DFT results

CdPbSe2 (space group P4/mmm, tetragonal) by DFT-PBEsol → theoretical band gap Eg 0.00 eV
WFe4 (space group I4/mmm, tetragonal) by PET-OMat-S (machine-learned potential) (remark: without LO-TO splitting) → ω_max(Γ) 286 cm^-1
IrRhP2S2 (space group P21, monoclinic) by DFT-HSE06 → theoretical density 7.824 g/cm^3, mean nearest-neighbour distance 2.214 Å, length of lattice vector a 5.633 Å, lattice parameter b 5.633 Å, unit cell dimension c 5.633 Å, lattice angle β of the conventional cell 90.01 degrees
YAlF6 (space group Fm-3m, cubic) by PET-MAD-S 1.6+D3(BJ) (machine-learned potential) → lowest zone-centre optic mode frequency (negative when imaginary) -27.16 cm^-1
Sb2ScAlO6 (space group R3m, rhombohedral) by revPBE0 → theoretical band gap Eg 5.19 eV
Ag2ZnGeSe4 (space group I-42m, tetragonal) by PET-OMat-S (machine-learned potential) → heat of formation -0.31 eV atom⁻¹
KZrPO5 (space group C2/c, monoclinic), lattice parameters set to AgZrPO5 values by HSE06+BSE → lowest direct exciton binding energy 1.533 eV, energy of the first bright exciton 4.616 eV, refractive index n at 589 nm with electron-hole interaction 1.882
Ca5MgLa4 (space group P2/m, monoclinic) by DFT-PBEsol (remark: doubtful: the cell and its end members may not have kept one structure) → ΔH_mix relative to Ca3La2 (R-3m) and Mg3La2 (R-3m) -1.624 meV atom⁻¹
CaMgZn2Al (space group I-4m2, tetragonal), +0.75% isotropic strain within the (001) plane by DFT-r2SCAN → length of lattice vector a 4.315 Å, unit cell dimension c 11.14 Å, theoretical density 3.555 g/cm^3, mean nearest-neighbour distance 2.701 Å, shortest bond length from Zn to its first coordination sphere 2.444 Å, longest Zn bond length in the first coordination shell 2.665 Å
MgZn4SeTe4 (space group Imm2, orthorhombic) by vdW-DF3-opt2 → volume per atom 28.2 Å^3/atom
PtZn2 (space group P-3m1) by DFT-PBEsol (remark: without LO-TO splitting) → ω_max(Γ) 208 cm^-1
BaZnGaSn2 (space group I-4m2, tetragonal) by DFT-PBEsol (remark: without LO-TO splitting) → ω_max(Γ) 172 cm^-1
In2BAs2Sb (space group Imm2, orthorhombic) by GW (G0W0 from r²SCAN) → theoretical band gap Eg 0.69 eV
Pd4CuGaAs (space group P4/mmm, tetragonal) by DFT-PBEsol → bulk resistivity at room temperature 16.6 micro-ohm cm
CsScGeBr6 (space group P312, trigonal), 4 GPa by DFT-PBEsol (remark: without LO-TO splitting) → ω_max(Γ) 277 cm^-1
BaAu3 (space group R-3m) by vdW-DF-cx → volume per atom 25.3 Å^3/atom